Simulation summary

InMg16Sr2 (Cm, #8), spin-orbit: if heavy by isotropic Eliashberg theory in r²SCAN => isotropic Eliashberg Tc (r2SCAN, SOC-corrected where applicable) 0.0 K
Sc3PdGa3 (C2/m) by isotropic Eliashberg theory in r²SCAN => isotropic Eliashberg Tc (r2SCAN, SOC-corrected where applicable) 0.0 K
CuAl2Se4 (I-42m) by isotropic Eliashberg theory in r²SCAN => isotropic Eliashberg Tc (r2SCAN, SOC-corrected where applicable) 0.0 K
Dy2MgSi2 (P4/mbm, #127) by isotropic Eliashberg theory in r²SCAN => isotropic Eliashberg Tc (r2SCAN, SOC-corrected where applicable) 0.0 K
CNiZr3 (Cmcm, #63) by isotropic Eliashberg theory in r²SCAN => isotropic Eliashberg Tc (r2SCAN, SOC-corrected where applicable) 0.0 K
BaCuGa (P6_3/mmc, #194), spin-orbit: if heavy by isotropic Eliashberg theory in r²SCAN => isotropic Eliashberg Tc (r2SCAN, SOC-corrected where applicable) 2.2 K
AlTi4N3 (P63/mmc) by isotropic Eliashberg theory in r²SCAN => isotropic Eliashberg Tc (r2SCAN, SOC-corrected where applicable) 0.0 K
Sc3GeSe2 (Immm) by isotropic Eliashberg theory in r²SCAN => isotropic Eliashberg Tc (r2SCAN, SOC-corrected where applicable) 0.0 K